Computed values

| Formula | Symmetry | System | Functional | Remark | Result |
|---|---|---|---|---|---|
| Ti5Si3 deposition via 5 TiI4(g) + 32 SiHCl3(g) → Ti5Si3(s) + 9 SiCl4(g) + 20 SiCl3I(g) + 16 H2(g) | - | - | CCSD(T) with measured sublimation enthalpies and rev-vdW-DF2's formation energy of the solid | - | ΔH_rxn(298 K) 2.47 eV |
| Ta | Im-3m | randomly placed Ga atoms on Ta sites, 12.0 per 100 lattice sites | DFT (PBEsol) | - | shortest Ga–Ga distance 2.73 angstrom; closest Ga···Ta contact 2.69 angstrom; shortest Ta–Ta distance 2.72 angstrom |
| amorphous phase of In-Ga-Zn-O with 10:1:1 cation stoichiometry | - | O atom (bonded to 3 In at 2.06 to 2.24 Å), non-defective cell, melt-quench realization 6 | DFT (r2SCAN) | such values missed their lab check; a learned potential made the glass | C_Q(¹⁷O) -3.73 MHz; electric-field-gradient (EFG) asymmetry η 0.79 |
| reaction Ru(cymene)(chd)* → Ru(cyclo[CH2CHCHCHCHCH])(cymene)* + H* on Ru(10-15) precovered with 11.8 H per nm² | - | 1.69 nm² cell, chd: 1,3-cyclohexadiene, cymene: p-cymene | harmonic transition-state theory on r2SCAN+rVV10//rev-vdW-DF2 | the same calculation in rev-vdW-DF2 missed its lab check on clean surfaces' barriers; no saddle, as the path falls straight to the products; may be too fast, as any rise to the separated fragments isn't counted | log10(reaction probability per collision from the gas) at 300 °C, site blocking by the layer ignored 0.0 |